| Compound | System | Functional | Remark | Result |
|---|---|---|---|---|
| hydroxylated α-cristobalite SiO2(101) (single silanols, 4.9 OH/nm²) | band of the Si-O stretch of OH bonded to Si (mixed with the motion of the slab's own bonds; one mode per cell) at the reacting site after the step O-HfCl3* + N2H4 → O-HfCl2(NHNH2)* + HCl (earlier: HfCl4 binds at O-H and loses Cl as HCl), cell area 1.6 nm² | rev-vdW-DF2 | the product may have lower forms | average length of the stretching bonds 1.628 Å |
| Si(110) surface with all other sites capped by H | band of the antisymmetric Si-H stretch of SiH3 bonded to Si (one mode per cell) at the reacting site after the step SiH3Cl(g) → SiH3* + Cl* (at two bonded surface atoms (bare Si and bare Si)), cell area 1.3 nm² | r2SCAN+rVV10 | the product may have lower forms | average length of the stretching bonds 1.485 Å; longitudinal Cartesian force constant between the bonded atoms 16.6 eV/Å² |
| β-Si3N4(0001) functionalized with NH2 at 6.0/nm² and NH at 6.0/nm² | band of the symmetric Si-N stretch of NH bonded to two Si (mixed with the rock of CH3 bonded to Si; symmetric Si-C stretch of CH3 bonded to Si; one mode per cell) at the reacting site after the step N-H* + SiMe2(NMe2)2 → N-SiMe2(NMe2)* + HNMe2, cell area 1.5 nm² | rev-vdW-DF2 | the product may have lower forms | average length of the stretching bonds 1.731 Å |